formula  symmetry  case  theory  remark  result
ZrPd2Ag  P4/mmm  (110) surface, 7.3 Å film  v2-sregTM  -  density of electronic states g(E) within roughly 0.2 eV on either side of the Fermi level 0.417 states/eV per atom
In<sub>2</sub>AlAsSb<sub>2</sub>  Pm  neutral Al antisite on the As site (Al<sub>As</sub>) (next to 2 Al and 2 In), 24-atom supercell  hybrid DFT (HSE06)  -  calculated E<sub>LUMO</sub> − E<sub>HOMO</sub> 0.000 eV
A15 Ta<sub>3</sub>Sn  -  W substituting for Ta (W<sub>Ta</sub>), substituted fraction x = 1/24  BEEF-vdW  doubtful: it includes the strain energy of another functional's geometry  energy of substitution 0.29 eV
CsAgCl2  P4/nmm  -  hybrid DFT (HSE06)  -  E<sub>form</sub> -1.36 eV per atom